Computed values

compound & space group & system & theory & remark & result \\
\hline
orthorhombic PdS$_2$ & Pbca, no. 61 & (001) in-plane biaxial strain of -2.4% & PBE+D3(BJ) & - & mean in-plane stress σ$_∥$ (positive = tensile) -4.226 GPa \\
tetragonal HfWO$_4$ & P4/mmm, no. 123 & ε$_{biax}$ = +3% in the (110) plane, all other strains zero & RPBE & - & calculated electronic band gap 0.00 eV \\
FePtNi6 & P4/mmm & - & DFT-r2SCAN & - & density of states within about 0.2 eV of the Fermi energy 0.986 states/eV per atom; spin polarization ratio near the Fermi energy -67.70 %; maximum atom-resolved spin moment 3.090 Bohr magnetons \\
AlB2-type CaSi$_2$ & P6/mmm, no. 191 & - & DFT-PBEsol & doubtful & mean Fermi velocity ⟨v$_F$⟩ 6.684 10⁵ m/s \\
monoclinic Hf$_3$S$_2$Se$_2$Te$_2$ & C2/m, no. 12 & - & DFT (LDA) & - & formation enthalpy -1.27 eV per atom \\
Pt3NiSi4 & P21/m & - & DFT-PBEsol & - & formation enthalpy -0.70 eV per atom \\
tetragonal Ga$_2$AlAs$_3$ & I-4m2, no. 119 & - & DFT-PBEsol & - & calculated electronic band gap 0.83 eV \\
hexagonal ReMo$_3$S$_8$ & P-6m2, no. 187 & - & PBE+D3(BJ) & - & crystal density 5.905 g/cm³; mean nearest-neighbour distance 2.399 Å; a-axis length 3.145 Å; length of lattice vector c 23.99 Å; mean distance between the rhenium site and the 6 closest atoms 2.396 Å \\
Zn2SSe & P-4m2 & +2.25% biaxial strain in the (001) plane, other dimensions held & DFT-r2SCAN & - & calculated direct gap E$_g$,dir 2.011 eV \\
rhombohedral TiNbCN & R3m, no. 160 & - & DFT-PBE & - & crystal density 6.599 g/cm³; mean nearest-neighbour distance 2.165 Å; a-axis length 3.088 Å; length of lattice vector c 15.25 Å; mean distance between the titanium site and the 6 closest atoms 2.166 Å \\
PbSnNF & - & sheet, -1.2% biaxial strain in its plane & DFT-PBEsol & - & strain energy 2.491 meV atom⁻¹; mean normal membrane stress (tension positive) -0.701 N/m \\
rhombohedral ordered Mg$_{0.5}$Zn$_{0.5}$O & R-3m, no. 166 & (0001) in-plane biaxial strain of +1.5% & PET-OMat-S (machine-learned potential) & - & cell volume per atom 10.1 Å^3/atom \\
orthorhombic MgZnSeTe & Pmm2, no. 25 & ε$_{biax}$ = +1.5% in the (001) plane, all other strains zero & DFT-PBEsol & - & calculated direct gap E$_g$,dir 1.164 eV \\
NbWSe$_4$ & - & 2D form, strained +1.5% along both in-plane axes & DFT-PBEsol & - & mean nearest-neighbour distance 2.546 Å; thickness between the outermost atoms 3.355 Å; distance from tungsten to the closest atom in its first coordination shell 2.532 Å; maximum first-shell W–neighbour separation r$_{max}$ 2.553 Å \\
rhombohedral Ga$_5$B$_2$N$_7$ & R3m, no. 160 & - & DFT-r2SCAN & - & CBM effective mass 0.26 mₑ \\
SnS & - & 2D form, ε$_{xx}$ = +3.2%, other strain components zero, x ∥ shortest lattice vector & DFT (LDA) & without LO-TO splitting & highest-frequency Γ mode without LO–TO splitting 303 cm-1 \\